At the r2SCAN level, CuHf3Si3 (No. 12) shows a mean imaginary dielectric constant ε₂ due to interband transitions at wavelengths of 800 to 2500 nm of 32. According to r2SCAN, IrCoCaP2 (No. 119) (remark: metallic, and in good metals electrons carry most of the heat) has a bulk modulus divided by modulus of rigidity of 1.51, a vl of 5.37 km/s, a transverse sound velocity of 3.19 km/s, an average sound velocity of 3.53 km/s, a Debye characteristic temperature of 424 K and a minimal lattice thermal conductivity (k_min) of 1.1 W/(m K). According to r2SCAN, EuPbF7 (No. 4) has a 4f-projected electron count per Eu site in the occupied bands of 6.1, a barycentre of the filled part of the Eu 4f band referenced to the valence band edge Ev of -0.57 eV, a 2p-projected electron count per F site in the occupied bands of 5.5 and a barycentre of the filled part of the F 2p band referenced to the valence band edge Ev of -2.44 eV. According to r²SCAN shifted to the HSE06 gap, CaGeO3 (No. 15) has a direct optical absorption onset E_onset at 1 μm⁻¹ of 5.19 eV, a calculated onset energy in excess of the band gap Eg of 0.24 eV, a direct optical absorption onset E_onset at 10 μm⁻¹ of 6.20 eV, an α at 589 nm (direct transitions only) of 0.00 per μm and an ideal PCE at 0.5 μm absorber thickness (direct transitions only) of 0.0 %. According to r2SCAN, Al3TiC3 (No. 194) has a 3d-projected local density of states at the Fermi level per eV per titanium atom of 1.04, a 3p-projected local density of states at the Fermi level per eV per aluminum atom of 0.021 and a 2p-projected local density of states at the Fermi level per eV per carbon atom of 0.075. According to r2SCAN, AuPd3Y4 (No. 25) has an abs. cross section per particle volume (small sphere in water, 400–700 nm) of 25 μm²/μm³ and an abs. cross section per particle volume (small sphere in water, 700–1350 nm) of 6.9 μm²/μm³. According to r2SCAN, RhPd2Ge (No. 69) has a shear modulus of 57.9 GPa, an E of 157 GPa, a lateral contraction ratio ν of 0.36, a D_calc of 11.1 g/cm³, a bulk modulus (K) of 184 GPa and an AU of 0.06. At the r²SCAN+rVV10 level, VCu2CsBr8 (No. 12) shows a minimum Cu–Br interatomic distance of 2.30 Å, a minimum V–Br interatomic distance of 2.49 Å and a minimum Cs–Br interatomic distance of 3.63 Å. At the r²SCAN+rVV10 level, C13H14FNO6 (No. 2) shows a mh at 6° to [100] of 2.9 m₀ and a hole effective mass at 9° from the normal to the ac plane of 15 m₀. According to r²SCAN+rVV10, ZrScTe4 (No. 10) has a shear modulus of 14.8 GPa, an E of 38.2 GPa, a lateral contraction ratio ν of 0.29, a D_calc of 5.86 g/cm³, a bulk modulus (K) of 29.2 GPa and an AU of 1.2. At the r²SCAN+rVV10 level, U3AcRb4Te8 (No. 166) shows a ⟨q_Bader⟩(Rb) of 0.78 e, a ⟨q_Bader⟩(Ac) of 1.90 e, a ⟨q_Bader⟩(U) of 1.73 e and a ⟨q_Bader⟩(Te) of -1.28 e. According to r2SCAN, GdTlNa2O4 (No. 69) has an average spin moment per Gd atom including induced moments of 7 μ_B.